DFT results

With HSE06 hybrid DFT, we obtain for AlGaNi2Sr (space group No. 119) a mean density of states in a window of roughly ±0.2 eV centred on EF of 0.490 states/eV per atom.
With SCAN, we obtain for SnMoSe4 (space group Cm) a mean density of states in a window of roughly ±0.2 eV centred on EF of 0.423 states/eV per atom.
Calculations on CuIrTi2Hf2 (space group No. 123) with HSE06 hybrid DFT yield a mean density of states in a window of roughly ±0.2 eV centred on EF of 0.361 states/eV per atom.
With DFT-LDA, we obtain for Pt5ScSb (space group No. 123) (under 3 GPa) a mean density of states in a window of roughly ±0.2 eV centred on EF of 0.165 states/eV per atom.
With DFT (PBEsol), we obtain for InAu (space group No. 62) (uniaxial strain ∥ [100]: +3.6%, transverse dimensions constant) a mean density of states in a window of roughly ±0.2 eV centred on EF of 0.314 states/eV per atom and a uniaxial stress (+ tensile, − compressive) of 3.542 GPa.
With DFT-LDA, we obtain for HgSbAs (space group No. 156) a mean density of states in a window of roughly ±0.2 eV centred on EF of 0.328 states/eV per atom, a Fermi-surface average of vF of 9.173 10⁵ m/s, a GH of 26.56 GPa, a Young's modulus (Voigt–Reuss–Hill average) of 71.42 GPa, a single-crystal elastic constant C11 of 114.8 GPa and a single-crystal elastic constant C12 of 43.86 GPa.
Calculations on In2AlNAs2 (space group P-3m1) with WC yield a mean density of states in a window of roughly ±0.2 eV centred on EF of 0.353 states/eV per atom.
Calculations on Ti6HfAl (space group P-6m2) with DFT (PBEsol) yield a mean density of states in a window of roughly ±0.2 eV centred on EF of 0.902 states/eV per atom.
Calculations on In3CoSc3Ge2 (space group No. 189) with DFT-LDA yield a mean density of states in a window of roughly ±0.2 eV centred on EF of 0.402 states/eV per atom.
With vdW-DF, we obtain for RuLaC2 (space group No. 63) a mean density of states in a window of roughly ±0.2 eV centred on EF of 0.543 states/eV per atom.
Calculations on InCu2Sm2 (space group No. 65) (at the lattice parameters of Sm2Ni2In) with SOGGA11 yield a mean density of states in a window of roughly ±0.2 eV centred on EF of 3.112 states/eV per atom, a spin polarization ratio near the Fermi energy of 82.54 % and a maximum site-projected spin moment of 5.383 μ_B.
With r2SCAN meta-GGA, we obtain for AgRu4Ir (space group No. 156) (at the lattice parameters of IrCo4Ag) a mean density of states in a window of roughly ±0.2 eV centred on EF of 0.736 states/eV per atom, a GH of 198.7 GPa, a Young's modulus (Voigt–Reuss–Hill average) of 524.9 GPa, a single-crystal elastic constant C11 of 825.6 GPa, a single-crystal elastic constant C12 of 336.5 GPa and a single-crystal elastic constant C13 of 307.1 GPa.